Simulation summary

| Compound | Space group | System | Method | Mean atomic volume [A^3/atom] |
|---|---|---|---|---|
| BeAl | P6̄m2, No. 187 | pressure: 6 GPa | LDA | 11.7 |